PET-MAD, harmonic, on a structure that the potential relaxed and DFT didn't predicts that ThBeGa2B (I4mm) (element: B) has a wavenumber of the lowest-lying q = 0 optical phonon computed with an ML potential (negative for an unstable mode) of 127 cm⁻¹, a highest Γ-point phonon frequency without LO-TO splitting (machine-learning potential) of 564 cm⁻¹, a lowest phonon frequency at cell-doubling wavevectors from a machine-learning potential (negative if imaginary) of 75 cm⁻¹, a frequency of the most unstable phonon mode with a machine-learned interatomic potential (negative, or 0 if all modes are stable) of 0 cm⁻¹, a maximum phonon frequency (machine-learning potential) of 564 cm⁻¹ and an average phonon frequency from a machine-learning interatomic potential of 240 cm⁻¹. a learned potential, harmonic, on a structure that the potential relaxed and DFT didn't gives Be2Br3F (P-31m, #162) a wavenumber of the lowest-lying q = 0 optical phonon computed with an ML potential (negative for an unstable mode) of 30 cm⁻¹, a highest Γ-point phonon frequency without LO-TO splitting (machine-learning potential) of 878 cm⁻¹, a lowest phonon frequency at cell-doubling wavevectors from a machine-learning potential (negative if imaginary) of -4 cm⁻¹ and a maximum phonon frequency (machine-learning potential) of 958 cm⁻¹. PET-MAD, harmonic (on a structure that the potential relaxed and DFT didn't) gives Ca2CuH5 (I4mm, #107) a wavenumber of the lowest-lying q = 0 optical phonon computed with an ML potential (negative for an unstable mode) of 107 cm⁻¹, a highest Γ-point phonon frequency without LO-TO splitting (machine-learning potential) of 1534 cm⁻¹, a lowest phonon frequency at cell-doubling wavevectors from a machine-learning potential (negative if imaginary) of -538 cm⁻¹, a frequency of the most unstable phonon mode with a machine-learned interatomic potential (negative, or 0 if all modes are stable) of -538 cm⁻¹ and a maximum phonon frequency (machine-learning potential) of 1541 cm⁻¹. PET-MAD, harmonic (on a structure that the potential relaxed and DFT didn't) gives LaPd3Pt2 (P6/mmm, #191) (element: La) a wavenumber of the lowest-lying q = 0 optical phonon computed with an ML potential (negative for an unstable mode) of 47 cm⁻¹, a highest Γ-point phonon frequency without LO-TO splitting (machine-learning potential) of 254 cm⁻¹, a lowest phonon frequency at cell-doubling wavevectors from a machine-learning potential (negative if imaginary) of 7 cm⁻¹, a frequency of the most unstable phonon mode with a machine-learned interatomic potential (negative, or 0 if all modes are stable) of 0 cm⁻¹, a maximum phonon frequency (machine-learning potential) of 264 cm⁻¹ and an average phonon frequency from a machine-learning interatomic potential of 116 cm⁻¹. a learned potential, harmonic, on a structure that the potential relaxed and DFT didn't gives ScPd2Si2 (I4/mmm, #139) (element: Sc) a wavenumber of the lowest-lying q = 0 optical phonon computed with an ML potential (negative for an unstable mode) of 88 cm⁻¹, a highest Γ-point phonon frequency without LO-TO splitting (machine-learning potential) of 513 cm⁻¹, a lowest phonon frequency at cell-doubling wavevectors from a machine-learning potential (negative if imaginary) of 68 cm⁻¹, a frequency of the most unstable phonon mode with a machine-learned interatomic potential (negative, or 0 if all modes are stable) of 0 cm⁻¹, a maximum phonon frequency (machine-learning potential) of 513 cm⁻¹ and an average phonon frequency from a machine-learning interatomic potential of 213 cm⁻¹. a learned potential, harmonic, on a structure that the potential relaxed and DFT didn't predicts that LiAlSiO4 (I-4) has a wavenumber of the lowest-lying q = 0 optical phonon computed with an ML potential (negative for an unstable mode) of 249 cm⁻¹, a highest Γ-point phonon frequency without LO-TO splitting (machine-learning potential) of 950 cm⁻¹, a lowest phonon frequency at cell-doubling wavevectors from a machine-learning potential (negative if imaginary) of 87 cm⁻¹, a frequency of the most unstable phonon mode with a machine-learned interatomic potential (negative, or 0 if all modes are stable) of 0 cm⁻¹, a maximum phonon frequency (machine-learning potential) of 1105 cm⁻¹ and an average phonon frequency from a machine-learning interatomic potential of 512 cm⁻¹. a learned potential, harmonic, on a structure that the potential relaxed and DFT didn't gives La3Ni20Sb6 (Fm-3m) (element: La) a wavenumber of the lowest-lying q = 0 optical phonon computed with an ML potential (negative for an unstable mode) of -80 cm⁻¹, a highest Γ-point phonon frequency without LO-TO splitting (machine-learning potential) of 285 cm⁻¹, a lowest phonon frequency at cell-doubling wavevectors from a machine-learning potential (negative if imaginary) of -94 cm⁻¹, a frequency of the most unstable phonon mode with a machine-learned interatomic potential (negative, or 0 if all modes are stable) of -94 cm⁻¹ and a maximum phonon frequency (machine-learning potential) of 290 cm⁻¹. a learned potential, harmonic, on a structure that the potential relaxed and DFT didn't predicts that K2Ga2As2O7 (P-3m1, #164) has a wavenumber of the lowest-lying q = 0 optical phonon computed with an ML potential (negative for an unstable mode) of 48 cm⁻¹, a highest Γ-point phonon frequency without LO-TO splitting (machine-learning potential) of 983 cm⁻¹, a lowest phonon frequency at cell-doubling wavevectors from a machine-learning potential (negative if imaginary) of 27 cm⁻¹, a frequency of the most unstable phonon mode with a machine-learned interatomic potential (negative, or 0 if all modes are stable) of 0 cm⁻¹, a maximum phonon frequency (machine-learning potential) of 1007 cm⁻¹ and an average phonon frequency from a machine-learning interatomic potential of 336 cm⁻¹. a learned potential, harmonic, on a structure that the potential relaxed and DFT didn't gives Sr6In4Pb (P4/mmm, #123) a wavenumber of the lowest-lying q = 0 optical phonon computed with an ML potential (negative for an unstable mode) of 24 cm⁻¹, a highest Γ-point phonon frequency without LO-TO splitting (machine-learning potential) of 135 cm⁻¹, a lowest phonon frequency at cell-doubling wavevectors from a machine-learning potential (negative if imaginary) of 14 cm⁻¹, a frequency of the most unstable phonon mode with a machine-learned interatomic potential (negative, or 0 if all modes are stable) of 0 cm⁻¹, a maximum phonon frequency (machine-learning potential) of 137 cm⁻¹ and an average phonon frequency from a machine-learning interatomic potential of 85 cm⁻¹. PET-MAD, harmonic, on a structure that the potential relaxed and DFT didn't gives CaZn2Ge2 (I4/mmm, #139) (element: Ca) a wavenumber of the lowest-lying q = 0 optical phonon computed with an ML potential (negative for an unstable mode) of -57 cm⁻¹, a highest Γ-point phonon frequency without LO-TO splitting (machine-learning potential) of 236 cm⁻¹, a lowest phonon frequency at cell-doubling wavevectors from a machine-learning potential (negative if imaginary) of -47 cm⁻¹, a frequency of the most unstable phonon mode with a machine-learned interatomic potential (negative, or 0 if all modes are stable) of -57 cm⁻¹ and a maximum phonon frequency (machine-learning potential) of 241 cm⁻¹. a learned potential, harmonic, on a structure that the potential relaxed and DFT didn't gives Cs2AgGaF6 (C2/m, #12) a wavenumber of the lowest-lying q = 0 optical phonon computed with an ML potential (negative for an unstable mode) of 7 cm⁻¹, a highest Γ-point phonon frequency without LO-TO splitting (machine-learning potential) of 575 cm⁻¹, a lowest phonon frequency at cell-doubling wavevectors from a machine-learning potential (negative if imaginary) of 6 cm⁻¹, a frequency of the most unstable phonon mode with a machine-learned interatomic potential (negative, or 0 if all modes are stable) of 0 cm⁻¹, a maximum phonon frequency (machine-learning potential) of 575 cm⁻¹ and an average phonon frequency from a machine-learning interatomic potential of 208 cm⁻¹. a learned potential, harmonic, on a structure that the potential relaxed and DFT didn't gives LiZnSiPN4 (I-4, #82) (element: N) a wavenumber of the lowest-lying q = 0 optical phonon computed with an ML potential (negative for an unstable mode) of 213 cm⁻¹, a highest Γ-point phonon frequency without LO-TO splitting (machine-learning potential) of 997 cm⁻¹, a lowest phonon frequency at cell-doubling wavevectors from a machine-learning potential (negative if imaginary) of 135 cm⁻¹, a frequency of the most unstable phonon mode with a machine-learned interatomic potential (negative, or 0 if all modes are stable) of 0 cm⁻¹, a maximum phonon frequency (machine-learning potential) of 1157 cm⁻¹ and an average phonon frequency from a machine-learning interatomic potential of 553 cm⁻¹.